Calculated properties

Calculations on Sc3TaN4 in P63/mmc (gap: HSE06) with Meep, on r²SCAN yield a reticle-induced offset in best focus between two pitches of 8.5 nm and a contrast for dense lines and spaces on the mask of 99.6 %.

Calculations on Mo₆FeNi₃N₂ in #4 (gap: HSE06) with an index that was given by hand (remark: with an index that was given by hand) yield a reticle-induced offset in best focus between two pitches of 5.4 nm, a film thickness required to reach an optical density of 3 at 193 nm of 48 nm, a contrast for dense lines and spaces on the mask of 96.2 %, a film n at 193 nm of 2.20 and a thin-film extinction coefficient (k) at λ = 193 nm of 2.18.

With Meep, on r²SCAN+rVV10, we obtain for Sc₃Te₂Se₂ in #12 (gap: HSE06) a reticle-induced offset in best focus between two pitches of 6.2 nm and a contrast for dense lines and spaces on the mask of 98.5 %.

With Meep, on r²SCAN, we obtain for Nd5Co2O12 in C2/m (gap: HSE06) a reticle-induced offset in best focus between two pitches of 15.7 nm and a contrast for dense lines and spaces on the mask of 99.9 %.

Calculations on Ti₆Rh₇Ga₁₆ in #225 (gap: HSE06) with Meep, on r²SCAN yield a reticle-induced offset in best focus between two pitches of 6.0 nm and a contrast for dense lines and spaces on the mask of 94.6 %.

Calculations on Mg₂Rh₃Al in #65 (gap: HSE06) with Meep, on r²SCAN yield a reticle-induced offset in best focus between two pitches of 7.6 nm and a contrast for dense lines and spaces on the mask of 96.4 %.

Calculations on Sr₂Bi₃Nb₃O₁₄ in #2 (gap: HSE06) with Meep, on r²SCAN with the gap of HSE06 yield a reticle-induced offset in best focus between two pitches of 14.1 nm and a contrast for dense lines and spaces on the mask of 99.9 %.

With an index that was given by hand, we obtain for barium gadolinium niobate in #87 (gap: HSE06) (remark: with an index that was given by hand) a reticle-induced offset in best focus between two pitches of 10.5 nm, a film thickness required to reach an optical density of 3 at 193 nm of 78 nm, a contrast for dense lines and spaces on the mask of 99.9 %, a film n at 193 nm of 4.10 and a thin-film extinction coefficient (k) at λ = 193 nm of 1.23.